Simulation summary

CH2* → CH* + H* on Ir(111) precovered with 7.8 × 10¹⁴ CH cm⁻², A = 1.03 nm²
functional: harmonic transition-state theory on optB88-vdW//rev-vdW-DF2
remark: the same calculation in rev-vdW-DF2 missed its lab check on clean surfaces' barriers
log10 of the rate constant of the forward reaction in s⁻¹ at 200 °C: 9.9
log10 of the rate constant of the forward reaction in s⁻¹ at 300 °C: 10.5
log10 of the rate constant of the forward reaction in s⁻¹ at 400 °C: 10.9
log10 kb (s⁻¹ per site, unit coverages) at 300 °C: 8.4

cubic rhodium (Fm-3m), strained along the (111) plane normal, no lateral cell relaxation
functional: r2SCAN
remark: run without spin, though a magnetic state lies lower at the highest stress; past the first instability in r2SCAN
lowest normal-mode frequency of a small supercell at tensile strain ε = 12% (centre-of-mass translations omitted, negative for an unstable mode): -1.64 THz
lowest normal-mode frequency of a small supercell at tensile strain ε = 15% (centre-of-mass translations omitted, negative for an unstable mode): -2.41 THz

metal-ferroelectric-metal stack of (001)-oriented P4mm BaTiO3 and Rh(001) electrodes at zero bias, 17 cation planes thick, ending in TiO2, fcc Rh strained to fit the film, abrupt single-domain model, planes counted from the interface that the polarization points away from
functional: r2SCAN+rVV10
remark: not checked against measurements
N(EF) in cation plane 13: 0.13 per eV per cation
N(EF) in cation plane 14: 0.0022 per eV per cation
N(EF) in cation plane 15: 0.20 per eV per cation
N(EF) in cation plane 16: 0.0093 per eV per cation
N(EF) in cation plane 17: 0.14 per eV per cation

one Ir adatom on the Ti(0001) surface biaxially compressed by 1.5%
functional: PBEsol
remark: not checked against measurements; the program warned about an electronic state
lowest hopping diffusion barrier: 0.340 eV

Al/Co-terminated CoAl(110) with adsorbed CH2CHCH2
functional: r2SCAN+rVV10//rev-vdW-DF2
remark: the same calculation in rev-vdW-DF2 missed its lab check; the slab's lower magnetic state isn't used
reaction energy of formation from gaseous CH4 and gaseous H2: 2.15 eV

gadolinium-doped wurtzite AlN (16.7% of cation sites), biaxially strained (0%) (0001) film, single Al40Gd8N48 SQS, coherent polarization reversal through the layered hexagonal phase
functional: HSE06 on r2SCAN+rVV10 geometries
remark: not checked against measurements
switching barrier Eb: 424.9 meV per formula unit

silicon-I, point defect Be_Si, charge -2, Td symmetry, atom: the defect's Be, with 4 Si as neighbours
functional: r2SCAN
on-site force constant along the stiffest axis (all other atoms fixed): 9.72 eV/Å²
on-site IFC (intermediate axis, other atoms fixed): 9.71 eV/Å²
on-site force constant along the softest direction (all other atoms fixed): 9.34 eV/Å²

AlCl3 adsorbate on β-phase Si3N4(0001) with 6.0 Cl and 6.0 NH per nm², undissociated, 0.67 molecules/nm²
functional: RPBE-D3//r2SCAN+rVV10
remark: not checked against measurements; counts from the monomer, though the vapour can be largely dimers
adsorption energy, defined as E(adsorbate/surface) − E(surface) − E(free adsorbate): -0.38 eV

melt-quenched amorphous InGaZnO4 (quench rate 3 K/ps), In atom (bonded to 4 O; to 5 O without the defect; 2.48 Å from the defect) at an O vacancy (charge +2; the missing O was bonded to 2 In, 1 Ga and 1 Zn; nearest metals In at 2.4 Å, In at 2.5 Å, Zn at 2.5 Å, Ga at 2.9 Å and Ga at 3.4 Å)
functional: r2SCAN
remark: such values missed their lab check, which had only other elements; a learned potential made the glass
nuclear quadrupole interaction constant C_Q(¹¹⁵In): 318 MHz
electric field gradient asymmetry parameter: 0.35

Nb dopant on the Ti sublattice at the (110)-plane 180° domain wall in tetragonal PbTiO3, a and b constrained to SrTiO3 substrate values, total defect charge q = +1, defect at x, y, z = (0.5, 0.5, 0.5) in the non-polar parent phase cell, one per 91 Å² of wall area
functional: r2SCAN on r2SCAN+rVV10 geometries
remark: not checked against measurements; uncorrected for its images' field, which can attract the wall
energy barrier for the domain wall to step through the defect in the easier direction: 0.311 eV
barrier to the wall stepping through the defect in the less favorable direction: 0.313 eV
largest overall uphill energy for the domain wall to get past the defect, easier of the two directions: 0.414 eV
overall migration barrier of the domain wall past the defect in the harder direction: 0.414 eV

unsupported 8-cation-layer ZrO2 (110) slab cleaved from the monoclinic P21/c phase, each surface carrying 4 added H2O per 39 Å²
functional: PBEsol on r2SCAN+rVV10 geometries
remark: not checked against measurements
energy measured from the monoclinic (P21/c) bulk and a reservoir of free H2O at 0 K: -206.3 meV per cation

O vacancy in the vicinity of the a-InGa3Zn2O8/a-Al2O3 interface, 2.4 Å from interface 1 in a-InGa3Zn2O8, coordinated by 2 Ga and 2 Zn
functional: HSE06
remark: one site in one model; a metastable level; the glass itself may hold the carrier; includes a wider rearrangement of the stack; not converged with the cell's size; this method missed its lab check
(+1/0) charge transition level above the VBM of amorphous InGa3Zn2O8: 2.36 eV
trap depth below the conduction band of amorphous InGa3Zn2O8, +1/0 transition: 0.50 eV
(+1/0) charge transition level above the VBM of amorphous Al2O3: 2.11 eV
trap depth below the conduction band of amorphous Al2O3, +1/0 transition: 3.32 eV

HfO2 with the monoclinic P21/c structure and 25% cationic substitution by Ti, 0 GPa, Hf24Ti8O64 quasirandom supercell, single configuration
functional: HSE06 on r2SCAN+rVV10 geometries
remark: not checked against measurements
calculated band gap (counting any defect levels): 4.33 eV

gaseous SnCl(OEt), name: chloro(ethoxo)tin
functional: binary-encounter-Bethe (BEB) theory on Hartree-Fock orbitals with an ωB97M-V threshold
remark: not checked against measurements
total electron impact ionisation cross-section at 70 eV: 13.7 Å²
total electron impact ionisation cross-section at 100 eV: 13.2 Å²
total electron impact ionisation cross-section at 200 eV: 10.4 Å²
total electron impact ionisation cross-section at 500 eV: 6.02 Å²
total electron impact ionisation cross-section at 1000 eV: 3.63 Å²

C54 TiSi2(001)/TiSi2(001) interface with 3.4 O atoms/nm², stack given bottom-up, no twist between close-packed rows, shortest axis a, longest axis c
functional: PBEsol + Landauer transport
remark: the same calculation in r2SCAN missed its lab check on sharp joins of pure metals; an idealized interface
Sharvin-corrected specific resistance: 1.23 fΩ m²
mean electron reflectivity: 39.8 %
conductance per area from the Landauer formula: 0.3237 ×10¹⁵ S/m²

gas-phase reaction Ru(C2H5)Cp(CO) + Si(OH)(CH3)(OSiH3)2 → RuH(OSi(CH3)(OSiH3)2)(C2H5)Cp(CO), second reactant: a molecular model of a silanol beside a methyl; surface modeled: a low-k organosilicate
functional: transition-state theory with Eckart tunneling on PW6B95-D3(BJ)//ωB97X-D3(BJ)
remark: not checked against measurements
decadic logarithm of the reaction rate constant in cm³ per molecule per second at 100 °C in the high-pressure limit: -28.1
decadic logarithm of the reaction rate constant in cm³ per molecule per second at 200 °C in the high-pressure limit: -25.8
decadic logarithm of the reaction rate constant in cm³ per molecule per second at 300 °C in the high-pressure limit: -24.3
decadic logarithm of the reaction rate constant in cm³ per molecule per second at 400 °C in the high-pressure limit: -23.2

dissociation of adsorbed N2H4 into 2 adsorbed NH2 on Mo(110) at a Cl precoverage of 8.9 nm⁻², A = 1.12 nm²
functional: RPBE//rev-vdW-DF2
remark: the layer rearranges into a higher form than its reference, and a lower one may exist; any barrier to entering the layer is left out
apparent activation energy relative to the gas-phase reactant: 1.57 eV

cubic zinc-blende AlN with 8.33% of the cations substituted by Yb, 0 GPa, Al44Yb4N48 quasirandom supercell, single configuration
functional: LDA
remark: not checked against measurements
relative energy (wurtzite phase = 0): 56.9 meV per formula unit

Cp adsorbed on Si-terminated CoSi2(111) precovered with 2.0 Co(Cp) per nm², 1.49 nm² cell
functional: optB88-vdW//rev-vdW-DF2
remark: the same calculation in rev-vdW-DF2 missed its lab check on clean surfaces
reaction energy of formation from gaseous CH4 and gaseous H2: 5.57 eV

clean Co(0001), reaction CoCp2 → Co(C5H5)* + C5H5* (CoCp2 = bis(cyclopentadienyl)cobalt) at a full inhibitor layer of (dimethylamino)trimethylsilane (bound by SiMe3(NMe2) → SiC5H14N* + ½ H2; 2.0 per nm²), less one molecule per cell,, supercell area of 1.47 nm²
functional: rev-vdW-DF2//r2SCAN+rVV10
remark: not checked against measurements; from a constrained structure, not a true saddle; the inhibitors move aside, over an unknown barrier
ΔETS (vs. separated reactants): 0.05 eV
barrier height measured from the adsorbed state: 1.20 eV
change in transition-state energy on inhibition, inhibited minus uninhibited, most favourable site on each surface: 0.92 eV

WOCl(ads) → WO(ads) + Cl(ads) on Si-terminated tetragonal WSi2(112)
functional: harmonic transition-state theory on optB88-vdW//rev-vdW-DF2
remark: the same calculation in rev-vdW-DF2 missed its lab check on barriers
log10 of the rate constant of the forward reaction in s⁻¹ at 200 °C: 6.4
log10 of the rate constant of the forward reaction in s⁻¹ at 300 °C: 7.4
log10 of the rate constant of the forward reaction in s⁻¹ at 400 °C: 8.1
log10 kb (s⁻¹ per site, unit coverages) at 300 °C: 7.7

amorphous In-Ga-Zn-O (In:Ga:Zn = 4:2:3), O atom (of a hydroxyl; neighbours In at 2.17 Å (which has 5 O), In at 2.32 Å (6 O), In at 2.34 Å (6 O); H at 0.974 Å; 0.97 Å from the defect) at interstitial H (charge +1; as a hydroxyl; nearest metals Zn at 2.4 Å, In at 2.4 Å, In at 2.7 Å, In at 2.8 Å and In at 3.0 Å)
functional: LAK ΔSCF on r2SCAN geometries
remark: a learned potential made the glass; without the cell's charged background, about 0.2 eV higher per unit of positive charge
EB(O 1s) − ⟨EB(O 1s, defect-free film)⟩: 1.30 eV

hexagonal tungsten carbide (P-6m2), vacancy-mediated copper diffusion, substituting for W, as a complex with a vacant W site
functional: optB86b-vdW on r2SCAN geometries
remark: the same calculation in r2SCAN missed its lab check
Q at fixed vacancy concentration: 2.69 eV

hydroxylated monoclinic HfO2(-111), with 2.3 terminal OH and 2.3 bridging OH per nm², W atom (bonded to 6 F, and to 2 O of the surface) of intact adsorbed WF6, coverage 0.76 per nm²
functional: r2SCAN+rVV10
min. W-F bond distance: 1.84 Å
longest W–F bond: 2.15 Å
minimum W–O bond distance to the substrate: 1.95 Å
longest adsorbate–surface W–O bond: 1.97 Å
z − z(top heavy atom of the adsorbate-free surface): 0.8 Å